Calculated properties

Crystal  Symmetry  Theory  Average volume per atom [Å^3/atom]
orthorhombic Pd₆Cu₅As  Immm  DFT-r2SCAN  13.5
orthorhombic RbMnPaS₃  Cmcm  r2SCAN+rVV10  25.3
monoclinic FeSi₃  P2₁/m  DFT-r2SCAN  13.6
monoclinic Rb₂Tl₂SnCl₆  C2/m  r2SCAN+rVV10  34.1
orthorhombic Dy₂Ru₃Ga₉  Cmcm  DFT-r2SCAN  16.5
tetragonal Ca₂Pd₅In  I4/mmm  DFT-r2SCAN  17.8
tetragonal SrCa₃Zn₄  P4/mmm  DFT-r2SCAN  25.6
MgTiCu2  P4/mmm  DFT-r2SCAN  14.8
monoclinic CuInCrTe₃  P2₁/m  r2SCAN+rVV10  25.3
tetragonal Ca₂Ir₃AlSi₄  P4̄m2  DFT-r2SCAN  17.0
rhombohedral Y₈P₃SeS₄  R3̄m  DFT-r2SCAN  22.2
trigonal Li₂PuN₂  P3̄m1  DFT-r2SCAN  11.6